According to r2SCAN meta-GGA, MnTeS (F-43m) has a compression modulus of 35 GPa.

At the r2SCAN meta-GGA level, Sr8NiMn2N8 (C2/m) shows a compression modulus of 66 GPa.

At the r2SCAN meta-GGA level, MgAuAl2 (Cmcm) shows a compression modulus of 96 GPa.

According to r2SCAN meta-GGA, PdTeO4 (Pbcn) has a compression modulus of 164 GPa.

At the r²SCAN+rVV10 level, GeBr2F10 (P21/c) shows a compression modulus of 21 GPa.

According to r2SCAN meta-GGA, Mg8Pt2Sn (C2/m) has a compression modulus of 57 GPa.

According to r2SCAN meta-GGA, YZr3 (Cmcm) has a compression modulus of 78 GPa.

According to r2SCAN meta-GGA, PtCu (P-6m2) has a compression modulus of 217 GPa.

According to r2SCAN meta-GGA, MgHfF6 (Fm-3m) has a compression modulus of 83 GPa.

At the r2SCAN meta-GGA level, Zr3Rh4 (R-3) shows a compression modulus of 181 GPa.

According to r2SCAN meta-GGA, Ba4CaCu3O9 (Pm-3n) has a compression modulus of 105 GPa.

According to r²SCAN+rVV10, C3H7ClFN (P21/c) has a compression modulus of 17 GPa.